Fe(110) on top of cubic SrZrO$_3$(110) was studied in r2SCAN+rVV10 with HSE06 band edges (remark: this method failed a lab check: a barrier's change between two metals on one substrate), where its Schottky barrier height for electrons equals 0.802 eV and its Schottky barrier height for holes equals 4.05 eV.
a Ta contact to CdZnTe$_2$(110) was studied in r2SCAN with HSE06 band edges (remark: this method failed a lab check: a barrier's change between two contacts on one III–V crystal; this method failed a lab check: a barrier's change between two nitrides or other such compounds on Si or Ge), where its Schottky barrier height for electrons equals 0.392 eV and its Schottky barrier height for holes equals 1.08 eV.
Nd(0001) on top of BeSiN$_2$(100) was studied in r2SCAN+rVV10 with HSE06 band edges (remark: this method failed a lab check: a barrier's change between two metals on one substrate; 4f levels left out), where its Schottky barrier height for electrons equals 2.96 eV and its Schottky barrier height for holes equals 3.54 eV.
monolayer MoSi$_2$N$_4$ in contact with graphite was studied in r2SCAN+rVV10 with HSE06 band edges (remark: this method failed a lab check: a barrier's change between two contacts, against spectra), where its Schottky barrier height for electrons equals 0.953 eV and its Schottky barrier height for holes equals 1.42 eV.
Within r2SCAN+rVV10 with HSE06 band edges, Nb(110) on top of tetragonal GeO$_2$(100) (remark: this method failed a lab check: a barrier's change between two metals on one substrate) is found to have a Schottky barrier height for electrons of -0.131 eV and a Schottky barrier height for holes of 3.88 eV.
Within r2SCAN+rVV10 with HSE06 band edges, Al(110) on top of MgSiN$_2$(010), coincidence cell 4 (remark: this method failed a lab check: a barrier's change between two metals on one substrate) is found to have a Schottky barrier height for electrons of 2.58 eV and a Schottky barrier height for holes of 3.01 eV.
Pd(111) on top of B$_6$As(10-11), coincidence cell 2 was studied in r2SCAN+rVV10 with HSE06 band edges (remark: this method failed a lab check: a barrier's change between two metals on one substrate), where its Schottky barrier height for electrons equals 1.80 eV and its Schottky barrier height for holes equals 1.59 eV.
Within r2SCAN+rVV10 with HSE06 band edges, Ir(111) on top of SrMg$_2$N$_2$(0001) (remark: this method failed a lab check: a barrier's change between two metals on one substrate) is found to have a Schottky barrier height for electrons of 2.11 eV and a Schottky barrier height for holes of 0.838 eV.
Within r2SCAN with HSE06 band edges, a Co contact to Ge(111) is found to have a Schottky barrier height for electrons of 0.564 eV and a Schottky barrier height for holes of 0.0889 eV. When Co on Ge is measured, the Schottky barrier for electrons is 0.5 eV (300 K, n-type, highest reported value).
Ag(100) on top of Sc$_2$Si$_2$O$_7$(110), coincidence cell 3 was studied in r2SCAN+rVV10 with HSE06 band edges (remark: this method failed a lab check: a barrier's change between two metals on one substrate), where its Schottky barrier height for electrons equals 1.72 eV and its Schottky barrier height for holes equals 4.66 eV.
Al(100) on top of KO(110), coincidence cell 4 was studied in r2SCAN+rVV10 with HSE06 band edges (remark: this method failed a lab check: a barrier's change between two metals on one substrate), where its Schottky barrier height for electrons equals 1.76 eV and its Schottky barrier height for holes equals 2.48 eV.
Cu(001) on KMgF3(110) (cubic perovskite structure) was studied in r2SCAN+rVV10 with HSE06 band edges, where its Schottky barrier height for electrons equals 3.19 eV.
Cu(111) on top of MgO(100) was studied in r2SCAN+rVV10 with HSE06 band edges (remark: this method failed a lab check: a barrier's change between two metals on one substrate), where its Schottky barrier height for electrons equals 3.61 eV and its Schottky barrier height for holes equals 3.09 eV.
Within r2SCAN+rVV10 with HSE06 band edges, the Na$_2$O(110)/Au(001) interface is found to have a Schottky barrier height for electrons of 1.70 eV.
ZrSi$_2$(010) on top of FeP$_2$(010), coincidence cell 3 was studied in r2SCAN+rVV10 with HSE06 band edges (remark: this method failed a lab check: a barrier's change between two metals on one substrate), where its Schottky barrier height for electrons equals 0.381 eV and its Schottky barrier height for holes equals 1.23 eV.
Within r2SCAN+rVV10 with HSE06 band edges, MgAg(110) on top of BaSrTi$_2$O$_6$(100) [perovskite (110)] (remark: this method failed a lab check: a barrier's change between two metals on one substrate) is found to have a Schottky barrier height for electrons of 0.0918 eV and a Schottky barrier height for holes of 3.21 eV.
Within r2SCAN+rVV10 with HSE06 band edges, Cmcm SrSn(010) on Pn-3m Cu2O(111) (remark: this method failed a lab check: a barrier's change between two metals on one substrate) is found to have a Schottky barrier height for electrons of 0.320 eV and a Schottky barrier height for holes of 1.63 eV.
Within r2SCAN+rVV10 with HSE06 band edges, Ru(0001) on LaAlO3(10−10) (rhombohedral perovskite structure) is found to have a Schottky barrier height for electrons of 2.30 eV.
tetragonal MoO$_2$(100) on top of BaSe$_3$(100) was studied in r2SCAN+rVV10 with HSE06 band edges (remark: this method failed a lab check: a barrier's change between two metals on one substrate), where its Schottky barrier height for electrons equals 0.833 eV and its Schottky barrier height for holes equals 1.02 eV.
Within r2SCAN+rVV10 with HSE06 band edges, AlTi$_4$N$_3$(0001) on top of ZrMo$_2$O$_8$(20-1) (remark: this method failed a lab check: a barrier's change between two metals on one substrate) is found to have a Schottky barrier height for electrons of 0.296 eV and a Schottky barrier height for holes of 4.03 eV.
monolayer GaSe on ZrN(100) was studied in r2SCAN+rVV10 with HSE06 band edges (remark: the sheet didn't stay whole; this method failed a lab check: a barrier's change between two contacts, against spectra), where its Schottky barrier height for electrons equals 0.480 eV and its Schottky barrier height for holes equals 2.51 eV.
Within r2SCAN+rVV10 with HSE06 band edges, LaH$_2$(111) on top of RuSb$_2$(101) (remark: this method failed a lab check: a barrier's change between two metals on one substrate) is found to have a Schottky barrier height for electrons of 0.390 eV and a Schottky barrier height for holes of 0.132 eV.
monolayer PtS$_2$ in contact with Mo(110) was studied in r2SCAN+rVV10 with HSE06 band edges (remark: the sheet didn't stay whole; this method failed a lab check: a barrier's change between two contacts, against spectra), where its Schottky barrier height for electrons equals 1.25 eV and its Schottky barrier height for holes equals 1.40 eV.
monolayer WS2 on Mo(111) was studied in r2SCAN+rVV10 with HSE06 band edges (remark: this method failed a lab check: a barrier's change between two contacts, against spectra), where its Schottky barrier height for electrons equals 0.660 eV and its Schottky barrier height for holes equals 1.41 eV.